DFT results

## monoclinic RbAuBr4 (P21/c, No. 14)
r²SCAN+rVV10 results
VB1–VB2 splitting: 0.00 eV

## monoclinic C14H17NO2 (P21, No. 4)
r²SCAN+rVV10 results
VB1–VB2 splitting: 0.00 eV

## Ca2LuSbO6 (C2/m)
r²SCAN results
VB1–VB2 splitting: 0.07 eV

## rhombohedral Tl2HfW3O12 (R-3m, No. 166)
r²SCAN results
VB1–VB2 splitting: 0.00 eV

## triclinic C18H15Cl3PSb (P-1, No. 2)
r²SCAN+rVV10 results
VB1–VB2 splitting: 0.06 eV

## monoclinic TiGe2O6 (C2/c, No. 15)
r²SCAN results
VB1–VB2 splitting: 0.07 eV

## C8H16CaO9P2 (C2/c)
r²SCAN+rVV10 results
VB1–VB2 splitting: 0.00 eV

## triclinic C20H15N2OP (P-1, No. 2)
r²SCAN+rVV10 results
VB1–VB2 splitting: 0.08 eV

## Tl2PbBr2F2 (I4/mmm)
r²SCAN+rVV10 results
VB1–VB2 splitting: 1.80 eV

## Ba3Ca2Si2N6 (C2/c)
r²SCAN results
VB1–VB2 splitting: 0.04 eV

## orthorhombic BaTa2O6 (Pmma, No. 51)
r²SCAN results
VB1–VB2 splitting: 0.00 eV

## rhombohedral Tl3Sc3HfS8 (R-3m, No. 166)
r²SCAN results
VB1–VB2 splitting: 0.62 eV

## cubic InAl3Sb4 (P-43m, No. 215)
r²SCAN+rVV10 results
VB1–VB2 splitting: 0.00 eV

## triclinic C11H14Cl2N2Sn (P-1, No. 2)
r²SCAN+rVV10 results
VB1–VB2 splitting: 0.00 eV

## triclinic C10H10F2O4S2 (P-1, No. 2)
r²SCAN+rVV10 results
VB1–VB2 splitting: 0.23 eV

## rhombohedral K2TlRh3F12 (R-3m, No. 166)
r²SCAN results
VB1–VB2 splitting: 0.13 eV